Calculated properties

| compound | space group | system | method | remark | result |
|---|---|---|---|---|---|
| hexagonal Nb5Ge3B | P6_3/mcm | - | r2SCAN | - | volume per atom 15.4 Å3/atom |
| fcc cobalt | - | oxygen interstitial (O_{i}) | r2SCAN | - | interstitial oxygen binding energy 0.19 eV; excess volume of the cell with one added O atom over the pristine cell 10.2 Å3; O-induced change in net cell magnetic moment (one atom added) 0.54 Bohr magnetons |
| orthorhombic BaSrZnP2 | Cmc2_1 | reaction: uptake_O2 | the RPA on a reaction (on r2SCAN's orbitals, with some energies from r2SCAN+rVV10) | with the correction of another form of a product | energy released by reactive uptake of O2 in the random-phase approximation 8.59 eV per molecule |
| (111)-oriented half-Heusler lithium zinc arsenide surface | F-43m | - | r2SCAN | may be polar | γ_surf 0.64 J m⁻² |
| orthorhombic Ti12SnSb3 | Pmmm | - | r2SCAN | - | volume per atom 18.0 Å3/atom |
| (001)-oriented tetragonal magnesium orthotitanate surface | - | - | r2SCAN | - | EA (semi-local DFT) 2.43 eV; depth of the valence band maximum below the vacuum level in semilocal DFT 6.47 eV |
| TaNi9Sb2 | P4/mmm | - | r2SCAN | - | volume per atom 12.4 Å3/atom |
| monoclinic Zn8Ge8Sb15Te | C2 | - | HSEsol | - | volume per atom 27.9 Å3/atom |